Computed values

r2SCAN+rVV10 shifted to the HSE06 gap predicts that C11H11ClN2O2S (space group P-1) has a photon energy hν at the 1 per micron onset of direct absorption of 3.95 eV, a calculated absorption threshold measured from the band-gap energy of 0.04 eV, a photon energy hν at the 10 per micron onset of direct absorption of 4.00 eV, an α_direct at λ = 589 nm of 0.00 per μm and a theoretical maximum power conversion efficiency of a 0.5 μm thick solar cell from direct absorption of 0.0 %. r2SCAN+rVV10 predicts that La6SbAs5 (space group C2/m) has a partial DOS of La 5d states at E_F per eV and La atom of 0.020, a partial DOS of La 4f states at E_F per eV and La atom of 0.007, a partial DOS of Sb 5s states at E_F per eV and Sb atom of 0.00, a partial DOS of Sb 5p states at E_F per eV and Sb atom of 0.044, a partial DOS of As 4s states at E_F per eV and As atom of 0.00 and a partial DOS of As 4p states at E_F per eV and As atom of 0.026. r2SCAN predicts that Al9Rh3Sc2 (space group C2/c) has a plasma frequency of 3.24 eV, a √⟨v_F²⟩ of 4.36 ×10⁵ m/s, a ρλ of 21.8 ×10⁻¹⁶ Ω m², an ω_p,min of 2.28 eV, a maximum Drude plasma frequency of 3.72 eV and a ρ × λ (best axis) of 17.4 ×10⁻¹⁶ Ω m². r2SCAN predicts that CuYPbO3 (space group Cmcm) has an energy above the convex hull of 66 meV/atom, an atomisation energy per atom of 5.32 eV atom⁻¹, a density of 6.98 g/cc and a ΔH_f (incl. SOC) of -2.048 eV atom⁻¹.